PBE run on Si2As3PO14 in P1, #1 (remark: doubtful: it includes the strain energy of another functional's geometry) finished: excess enthalpy over a mechanical mixture of P21/c SiP2O7 and P21/c SiAs2O7 = 6.892 meV atom⁻¹
LAK run on PbSb2Te4, freestanding sheet finished: valence band maximum below the vacuum level = 5.09 eV
PBEsol+U+D3 run on Cu3AgO2 in R-3m, #166, (0001)-oriented surface, 12.3 Å thick finished: surface energy σ = 0.94 J m-2
PBE run on AlIn2Sb3 in P3m1, #156, neutral Al interstitial, 36-atom host supercell, chemical potentials taken from the elemental phases (remark: doubtful) finished: ΔE_f = 1.59 eV